Computed values

Be1 Ca1 H6 Os1 (#156), wavelength: 1064 / crystal optics for second-harmonic generation (PBE's bands, shifted to HSE06's gap) / Poynting-vector walk-off ρ (optimal PM direction, λ = 1064 nm) 6.3 deg / double refraction for 1064 nm light 0.220 / shortest phase-matching SHG output wavelength 301 nm
O4 Rb2 Ti1 Zn1 (#36), wavelength: 1064 / crystal optics for second-harmonic generation (r²SCAN's bands, shifted to HSE06's gap) / Poynting-vector walk-off ρ (optimal PM direction, λ = 1064 nm) 2.7 deg / double refraction for 1064 nm light 0.077 / shortest phase-matching SHG output wavelength 308 nm